With r2SCAN+rVV10, we obtain for monoclinic PtAg₄Se₃ [C2/c, monoclinic] a net moment of 0.0 μB/atom.
With r2SCAN+rVV10, we obtain for tetragonal FeMn₂LiTe₄ [I4̄2m, tetragonal] a gain of a spin spiral over the lowest collinear order of 0.0 meV per magnetic atom, a twist of the spin spiral of 0 ° per nm, an angle from collinear of the spiral's nearest spins that turn of 0.00 ° and a share of a twist's cost that competing couplings take away of 55 %.
With r2SCAN+DMFT at 600 K with a fixed double counting, we obtain for monoclinic Sn₄Co₂Fe₂HfSc₃ [Pm, monoclinic] (double counting: fixed, bands: r2scan, kelvin: 600) a magnetic ions' share of the states at the poorer edge of the gap by DMFT, taken as 0 if there is no gap or a wide band sets it of 0.00 %.
Calculations on rhombohedral SO (sulfur monoxide) [R3̄, rhombohedral] with r2SCAN+rVV10 yield an energy of formation of -0.7 eV/atom.
With r2SCAN meta-GGA, we obtain for Heusler InMnAu₂ an energy of formation of -0.3 eV/atom.
Calculations on the (3 0 2) facet of cubic CO₂ (carbon dioxide) [Pa3̄, cubic] with r2SCAN+rVV10 yield a surface energy of 0.1 J/m2.
With HSE06 hybrid DFT, we obtain for rhombohedral VMnO₂ [R3̄m, rhombohedral] a theoretical least direct gap of 2.47 eV.
Calculations on TlFeO(CO3) [P21212] with r2SCAN+U yield a volume of 13 Å³/atom.
Calculations on tetragonal PdFe₂Si₂ [I4/mmm, tetragonal] (nonmagnetic calculation) with r2SCAN meta-GGA yield an energy of formation of 0.2 eV/atom.
With HSE06 hybrid DFT, we obtain for BaSrYNbO6 [F-43m] a theoretical least direct gap of 4.51 eV.
With DFT (PBEsol), we obtain for tetragonal NiMg₃O₄ [I4/mmm, tetragonal] a volume of 9 Å³/atom.
With r2SCAN meta-GGA, we obtain for monoclinic BeSiAsP [Cc, monoclinic] a volume of 18 Å³/atom.
With r2SCAN meta-GGA, we obtain for monoclinic TiRhYO₅ [P2₁/c, monoclinic] a net moment of 0.0 μB/atom.
With r2SCAN meta-GGA, we obtain for cubic MnMo₂Hf [Fm3̄m, cubic] a net moment of 0.0 μB/atom.
With r2SCAN+rVV10, we obtain for monoclinic Pd₅Cu₄Rb₆S₁₂ [C2/m, monoclinic] a bulk modulus of 30 GPa.
Calculations on tetragonal Al₁₄Pt₉Sm₂ [I4/mmm, tetragonal] with DFT (PBEsol) (remark: 4f moments left out) yield a net moment of 0.0 μB/atom.
With DFT (PBEsol), we obtain for trigonal GaZnMn₆Nb₄ [P3̄m1, trigonal] a volume of 13 Å³/atom.
With HSE06 hybrid DFT, we obtain for orthorhombic C₂N₂Se₂ [P2₁2₁2₁, orthorhombic] a theoretical band gap of 3.4 eV.
With r2SCAN meta-GGA, we obtain for orthorhombic CoMnW₂B₂ [Pmn2₁, orthorhombic] a largest atomic moment of 2.04 μB, a magnetisation of 0.00 T, a size of the spin polarisation at Fermi level of 0.00 % and a lead of parallel spins over the best other order of -13 meV per magnetic atom.
With r2SCAN+U, we obtain for NbV2O6 [P21/c] a density of 5.09 g/cm³ and an energy above competing phases of 6 meV/atom.
With r2SCAN meta-GGA, we obtain for orthorhombic FeMnGe₂ [Pmn2₁, orthorhombic] a net moment of 1.2 μB/atom.
Calculations on trigonal Zr₂SbON₃ [P3̄m1, trigonal] with r2SCAN meta-GGA yield a theoretical least direct gap of 2.30 eV.
Calculations on tetragonal Pd₆Ni₄Te [P4/mmm, tetragonal] with r2SCAN meta-GGA yield a density of 10.25 g/cm³, a cohesive energy of 4.15 eV/atom and a states at Fermi level of 1.051 per eV per atom.
With r2SCAN+rVV10, we obtain for orthorhombic Bi₄O₅S [Pcc2, orthorhombic] a density of 9.03 g/cm³, an energy above competing phases of 19 meV/atom and a cohesive energy of 3.96 eV/atom.
With r2SCAN meta-GGA, we obtain for monoclinic TiTl₄O₄ [P2₁/m, monoclinic] a net moment of 0.0 μB/atom.
Calculations on rhombohedral MnCrAsF [R3̄m, rhombohedral] with r2SCAN+rVV10 yield a net moment of 0.0 μB/atom.
With r2SCAN+U, we obtain for MnScVO5 [C2/c] a shear modulus of 56 GPa and a Young's modulus of 147 GPa.
With HSE06 hybrid DFT, we obtain for monoclinic BiTlRbF₆ [P2₁/c, monoclinic] a theoretical band gap of 2.4 eV.
With diffusion Monte Carlo on cohesion (with LDA's fixed nodes), we obtain for alpha-beryllium sulfate a cohesive energy by diffusion Monte Carlo of 4.87 eV per atom.
Calculations on V2CrB5 [Cmcm] with r2SCAN meta-GGA yield a volume of 8 Å³/atom.
Calculations on orthorhombic Li₇AsO₂ [Amm2, orthorhombic] with a learned potential, on a structure that the potential relaxed and DFT didn't yield a volume by a learned potential, on a structure that it relaxed and DFT didn't of 11.59 Å³ per atom, a formation energy by a learned potential, on a structure that it relaxed and DFT didn't of -1.526 eV per atom and an energy above rivals by a learned potential, on a structure that it relaxed and DFT didn't of 60 meV per atom.
Calculations on monoclinic Ti₂Hf₂C₃ [C2/m, monoclinic] with r2SCAN meta-GGA yield an energy of formation of -1.0 eV/atom.